First-principles data

PBEsol run on rhombohedral ordered Sc0.25In0.5Al0.25N (R-3m), Vac_N^0 defect (next to 3 In and 3 Sc), pure-element reservoirs, 32-atom supercell finished: E_form = 2.90 eV
revTPSS run on Sr2Au2PAs (P-6m2), neutral Au vacancy (next to 3 P), 24-atom cell, from the pure elements (remark: doubtful: it includes the strain energy of another functional's geometry) finished: E_form = 0.60 eV